With r²SCAN, we obtain for the Ge_Cu-O_i pair in Cu (copper) [Fm-3m, cubic] (supercell: 108 sites, separation: 1.87 Å, shared host neighbors: none, Cu neighbors of O: 5) a change in total relaxation volume on association of the two defects of 0.6 Å3, a maximum host-atom displacement of 0.19 Å, a Bader charge on Ge of 0.46 e, a d_min(Ge-Cu) of 2.36 Å, a displacement of Ge from the ideal lattice site of 0.43 Å and a Bader charge on O of -1.20 e.
With r²SCAN, we obtain for the Si-F pair (Si on Ru's site and F off-centre on a vacant Ru site) in Ru [P63/mmc] (96-site supercell, 2.38 Å apart, on lattice sites 2.65 Å apart, sharing no host neighbours, F beside 2 Ru) a change in total relaxation volume on association of the two defects of 0.2 Å3, a maximum host-atom displacement of 0.07 Å, a Bader charge on Si of 0.49 e, a d_min(Si-Ru) of 2.52 Å, a displacement of Si from the ideal lattice site of 0.29 Å and a Bader charge on F of -0.70 e.
With r²SCAN, we obtain for the Cu_Rh-O_i pair in Rh (elemental rhodium) [Fm-3m, cubic] (108-site supercell, pair separation 3.17 Å, 2 common host neighbors, O coordinated by 4 Rh) a change in total relaxation volume on association of the two defects of 0.1 Å3, a maximum host-atom displacement of 0.27 Å, a Bader charge on Cu of 0.22 e, a d_min(Cu-Rh) of 2.67 Å, a displacement of Cu from the ideal lattice site of 0.02 Å and a Bader charge on O of -0.85 e.
With r²SCAN, we obtain for the Al_Si–Al_Si defect pair in NiSi (nickel monosilicide) [Pnma, orthorhombic] (MnP-type, supercell with 96 lattice sites, 2.98 Å apart after relaxation, sites 3.16 Å apart in the perfect lattice, 2 host neighbours in common) a change in total relaxation volume on association of the two defects of 0.2 Å3, a maximum host-atom displacement of 0.17 Å, a Bader charge on Al (lower of 2 distinct values) of 1.89 e, a higher of the 2 distinct Al Bader charges of 1.91 e, a shortest Al-Ni interatomic distance, lower of 2 distinct values of 2.35 Å and a d_min(Al–Ni), higher of 2 distinct values of 2.37 Å.
With r²SCAN, we obtain for the Cu_Mo-C_i pair in Mo (molybdenum) [Im-3m, cubic] (108-site supercell, pair separation 2.10 Å, 4 common host neighbors, C coordinated by 5 Mo) a change in total relaxation volume on association of the two defects of 0.4 Å3, a maximum host-atom displacement of 0.36 Å, a Bader charge on Cu of -0.16 e, a d_min(Cu-Mo) of 2.77 Å, a displacement of Cu from the ideal lattice site of 0.06 Å and a Bader charge on C of -1.40 e.